Simulation summary

We ran r2SCAN on B substituting for S (B(S)) in Zr₂PdS₄ (space group I4₁/amd) (1-in-16 replacement) and found that its energy of substitution is 4.59 eV.
We ran PET-MAD-S 1.6 (machine-learned potential) on In substituting for Pb (In(Pb)) (next to 4 S and 2 Se) in PbSnSSe (space group P2/m) (1-in-8 replacement) and found that its energy of substitution is 0.22 eV.
When In substituting for Ga (In(Ga)) (8-fold site) in MgCo₄Ga₃ (space group R-3m) (1-in-12 replacement) is calculated with PBEsol (remark: doubtful: two programs disagree under PBEsol), the energy of substitution is 1.31 eV.
We ran PBEsol on Co substituting for Ni (Co(Ni)) in Mo₃Ni (space group Pm-3n) (1-in-8 replacement) and found that its energy of substitution is 0.16 eV.
We ran r2SCAN on Mn substituting for Ge (Mn(Ge)) (site 2 of 3) in CaGeO₃ wollastonite (1-in-6 replacement) and found that its energy of substitution is 0.80 eV.
We ran HSE06+D3(BJ) on Sb substituting for S (site 2 of 2) in 3R-MoS2 (space group R3m) (1 in 32) (remark: doubtful: it includes the strain energy of another functional's geometry) and found that its energy of substitution is 2.65 eV.
We ran rMS-RPBEl on Co substituting for Ir in ZrTaIr2 (space group P4/mmm) (1 in 16) (remark: doubtful: it includes the strain energy of another functional's geometry) and found that its energy of substitution is 1.08 eV.
When P substituting for Ge (P(Ge)) (site 7 of 9) in Sn₄Ge₉Si₃ (space group P1) (1-in-18 replacement) is calculated with HSE06 (remark: doubtful), the energy of substitution is 0.43 eV.